First-principles data

In experiments on MgSb2O4 (P42/mbc), the density is 5.09 g/cm³. With r2SCAN, we obtain for MgSb2O4 [P42/mbc] a crystal density of 5.11 g/cm^3, a signed distance to the hull of all other phases (positive above) of -53 meV atom⁻¹ and an atomisation energy per atom of 4.51 eV atom⁻¹. Calculations on BaCdZnF₆ [Cmc2₁, orthorhombic] with r2SCAN yield a crystal density of 5.52 g/cm^3, a signed distance to the hull of all other phases (positive above) of 28 meV atom⁻¹ and an atomisation energy per atom of 4.17 eV atom⁻¹. With r2SCAN, we obtain for Ti₂In₂N [P3̄m1, trigonal] a crystal density of 6.89 g/cm^3, an atomisation energy per atom of 4.64 eV atom⁻¹ and an electronic density of states at the Fermi level N(EF) of 0.833 per eV per atom. Calculations on TiRe4OsN2 [P-6m2] with r2SCAN yield a crystal density of 17.38 g/cm^3, a signed distance to the hull of all other phases (positive above) of 46 meV atom⁻¹, an atomisation energy per atom of 7.09 eV atom⁻¹ and an electronic density of states at the Fermi level N(EF) of 0.40 per eV per atom. Calculations on Ba₃Ca₃IrPt₂ [P6̄2m, hexagonal] with r2SCAN yield a crystal density of 6.92 g/cm^3, a signed distance to the hull of all other phases (positive above) of 60 meV atom⁻¹, an atomisation energy per atom of 4.00 eV atom⁻¹ and an electronic density of states at the Fermi level N(EF) of 0.32 per eV per atom. In the lab, As2O3 (phase not stated) shows a density of 3.86 g/cm³ (printed as specific gravity). In the lab, As2O3 (arsenolite, Fd-3m) shows a cohesive energy of 4.1007 eV per atom (0 K). With r2SCAN, we obtain for As₂O₃ [Cc, monoclinic] a crystal density of 3.84 g/cm^3, a signed distance to the hull of all other phases (positive above) of 28 meV atom⁻¹ and an atomisation energy per atom of 4.09 eV atom⁻¹. Calculations on Ir3B2 [I4/mmm] with LDA yield a crystal density of 18.08 g/cm^3 and an electronic density of states at the Fermi level N(EF) of 0.75 per eV per atom. Measurements on MgTiO3 (R-3) find a density of 3.85 g/cm³. With r2SCAN, we obtain for lithium niobate-type MgTiO₃ a crystal density of 3.92 g/cm^3, a signed distance to the hull of all other phases (positive above) of 21 meV atom⁻¹ and an atomisation energy per atom of 6.20 eV atom⁻¹.